- the gas-phase dissociation Fe(iPr-amd)2 → Fe(iPr-amd) + iPr-amd, iPr-amd: N,N'-diisopropylacetamidinato: PBE0-D3(BJ)//ωB97X-D3(BJ) (remark: not checked against measurements; a ground state's spin is unsure) BDE(0 K) 4.21 eV